First-principles data

According to a dielectric-dependent hybrid with spin–orbit coupling, the β-Al<sub>0.25</sub>Ga<sub>1.75</sub>O<sub>3</sub>/β-In<sub>0.25</sub>Ga<sub>1.75</sub>O<sub>3</sub> interface on β-In<sub>0.25</sub>Ga<sub>1.75</sub>O<sub>3</sub>(−201) (remark: this method failed a lab check: barrier for holes) has a valence-band edge of β-Al<sub>0.25</sub>Ga<sub>1.75</sub>O<sub>3</sub> above that of β-In<sub>0.25</sub>Ga<sub>1.75</sub>O<sub>3</sub> of -0.0708 eV. According to r²SCAN+rVV10, a monoclinic NbSb<sub>2</sub>(20-1)/tetragonal ZrSiS(001) junction has a work of interfacial separation of 0.509 J/m², a minimum atom–atom distance between film and substrate of 3.20 Å and a work function difference (NbSb<sub>2</sub> minus ZrSiS) of 0.0988 eV. According to r²SCAN+rVV10, a cubic BaTe(100)/cubic ZnS(110) junction has a work of interfacial separation of 0.376 J/m², a minimum atom–atom distance between film and substrate of 2.74 Å and an interface dipole Δ of -1.23 eV. According to r²SCAN+rVV10, a tetragonal Sn(101)/cubic V<sub>3</sub>Sn(111) junction has a work of interfacial separation of 2.84 J/m², a minimum atom–atom distance between film and substrate of 2.75 Å and a work function difference (Sn minus V<sub>3</sub>Sn) of 0.120 eV. At the r²SCAN+rVV10 with HSE06 band edges level, the cubic BaO(100)/tetragonal PtS(110) heterointerface shows a valence-band edge of BaO above that of PtS of -0.464 eV and a conduction-band edge of BaO above that of PtS of 1.20 eV. At the r²SCAN+rVV10 with HSE06 band edges level, cubic AlAs(110) with a trigonal SiTe<sub>2</sub>(0001) overlayer (remark: this method failed a lab check: a barrier's change between two metals on one substrate) shows a barrier height Φ<sub>Bn</sub> of 1.03 eV and a barrier height Φ<sub>Bp</sub> of 0.950 eV. At the r²SCAN+rVV10 level, Ir(111) on a rhombohedral perovskite-structured LaAlO<sub>3</sub>(11−20) substrate (remark: this method failed a lab check: a work of adhesion's change between two substrates) shows a work of separation (WoS) of 1.36 J/m², a work of adhesion W<sub>ad</sub> (at most 2γ_metal) of 1.36 J/m² and a Young's contact angle of 122 deg. According to r²SCAN+rVV10, a hexagonal Hf(0001)/α-CdP<sub>2</sub>(100) junction (remark: this method failed a lab check: work of separation) has a work of interfacial separation of 2.14 J/m².